formula, system, method, remark, "bond strength (BDE, 0 K) [eV]"
reaction SiClI₂(g) → SiI₂(g) + Cl(g), -, CCSD(T)//ωB97X-D3(BJ), not checked against measurements, 2.88
gas-phase dissociation InEt(hmds) → In(hmds) + C2H5, hmds: bis(trimethylsilyl)amido, B2GP-PLYP-D3(BJ)//ωB97X-D3(BJ), not checked against measurements, 0.43
reaction SiF₃(SH)(g) → SiF₃(g) + SH(g), -, B2GP-PLYP-D3(BJ)//ωB97X-D3(BJ), not checked against measurements, 4.05
the gas-phase dissociation ZnMe(OSiH3) → Zn(OSiH3) + CH3, -, B2GP-PLYP-D3(BJ)//ωB97X-D3(BJ), not checked against measurements, 3.21
gas-phase dissociation IrCp(CNMe) → Ir(CNMe) + Cp, CNMe: methyl isocyanide, B2GP-PLYP-D3(BJ)//ωB97X-D3(BJ), not checked against measurements; a ground state's spin is unsure, 3.22
the gas-phase dissociation V(O)H2 → V(O)H + H, -, r²SCAN-D4//ωB97X-D3(BJ), not checked against measurements, 2.58
reaction YCl₂Br(g) → YCl₂(g) + Br(g), -, CCSD(T)//ωB97X-D3(BJ), not checked against measurements, 4.64
gas-phase dissociation SnMe(NH2)3 → SnMe(NH2)2 + NH2, -, r²SCAN-D4//ωB97X-D3(BJ), not checked against measurements, 2.86
reaction GaFBr₂(g) → GaBr₂(g) + F(g), -, B2GP-PLYP-D3(BJ)//ωB97X-D3(BJ), not checked against measurements, 5.10
gas-phase dissociation ZnCl(NMe2) → ZnCl + NMe2, -, ωB97M-V//ωB97X-D3(BJ), not checked against measurements, 2.82
reaction AsHBr(g) → AsH(g) + Br(g), -, ωB97M-V//ωB97X-D3(BJ), not checked against measurements, 2.55
reaction ReO₃Br(g) → ReO₃(g) + Br(g), -, r²SCAN-D4//ωB97X-D3(BJ), not checked against measurements, 3.81
reaction WBr₃(g) → WBr₂(g) + Br(g), -, r²SCAN-D4//ωB97X-D3(BJ), not checked against measurements, 3.89
gas-phase dissociation PH2(NMe2) → PH(NMe2) + H, -, B2GP-PLYP-D3(BJ)//ωB97X-D3(BJ), not checked against measurements, 3.04
gas-phase dissociation SiH3Ph → SiH2Ph + H, -, B2GP-PLYP-D3(BJ)//ωB97X-D3(BJ), not checked against measurements, 3.78
the gas-phase dissociation TaCl3(OH) → TaCl2(OH) + Cl, -, ωB97M-V//ωB97X-D3(BJ), not checked against measurements; a ground state's spin is unsure; spin-contaminated, 4.21
reaction PtBr₄(g) → PtBr₃(g) + Br(g), -, ωB97M-V//ωB97X-D3(BJ), not checked against measurements; a ground state's spin is unsure, 1.22
gas-phase dissociation (SiMeCl2)2 → CH3SiCl2SiCl2 + CH3, "parent molecule: 1,1,2,2-tetrachloro-1,2-dimethyldisilane", PBE0-D3(BJ)//ωB97X-D3(BJ), not checked against measurements, 3.69
gas-phase dissociation Si(NMe2) → Si + NMe2, -, PBE0-D3(BJ)//ωB97X-D3(BJ), not checked against measurements, 3.86
the gas-phase dissociation Ti(tBu)Cl3 → Ti(tBu)Cl2 + Cl, -, B2GP-PLYP-D3(BJ)//ωB97X-D3(BJ), not checked against measurements, 4.49
gas-phase dissociation GeF4(OMe2) → GeF4 + Me2O, -, PBE0-D3(BJ)//ωB97X-D3(BJ), not checked against measurements, 0.40
gas-phase dissociation SiEtCl → SiEt + Cl, -, PBE0-D3(BJ)//ωB97X-D3(BJ), not checked against measurements, 4.49
gas-phase dissociation TaEtCl → TaEt + Cl, -, B2GP-PLYP-D3(BJ)//ωB97X-D3(BJ), not checked against measurements; a ground state's spin is unsure, 5.21
gas-phase dissociation GeMe2(tBu) → GeMe(tBu) + CH3, -, r²SCAN-D4//ωB97X-D3(BJ), not checked against measurements, 2.13
gas-phase dissociation Co(CO)(NO)(CNMe) → Co(NO)(CNMe) + CO, CNMe: methyl isocyanide, B2GP-PLYP-D3(BJ)//ωB97X-D3(BJ), not checked against measurements, 1.43
gas-phase dissociation SnMeI2 → SnI2 + CH3, -, CCSD(T)//ωB97X-D3(BJ), not checked against measurements, 1.08
gas-phase dissociation GaCl2(SMe) → GaCl2 + SMe, -, B2GP-PLYP-D3(BJ)//ωB97X-D3(BJ), not checked against measurements, 3.28
reaction InFI(g) → InI(g) + F(g), -, CCSD(T)//ωB97X-D3(BJ), not checked against measurements, 2.86
reaction RuH(CO)(g) → RuH(g) + CO(g), -, PBE0-D3(BJ)//ωB97X-D3(BJ), not checked against measurements, 2.27
gas-phase dissociation n-C6H14 → nPr + nPr, parent molecule: hexane, B2GP-PLYP-D3(BJ)//ωB97X-D3(BJ), not checked against measurements, 3.62
the gas-phase dissociation TiF2 → TiF + F, -, B2GP-PLYP-D3(BJ)//ωB97X-D3(BJ), not checked against measurements, 6.45
gas-phase dissociation nPrNH2 → NH2CH2CH2 + CH3, parent molecule: propylamine, B2GP-PLYP-D3(BJ)//ωB97X-D3(BJ), not checked against measurements, 3.68